r2SCAN+D3(BJ) run on Cs2SnCl5I [I4mm] (remark: without LO-TO splitting) finished: highest Γ-point phonon frequency = 296 cm⁻¹
TM run on antiperovskite Sc3InN [#221] finished: density of states within about 0.4 eV of the Fermi energy = 0.472 states/eV per atom
OFR2 run on BaAg2SnTe4 [#23] finished: atomic volume = 33.0 Å3/atom
HISS run on Ag8Al [#139], -3% biaxial strain in the (110) plane finished: density of states within about 0.2 eV of the Fermi energy = 0.229 states/eV per atom, ⟨σ_∥⟩ (tension positive) = -3.102 GPa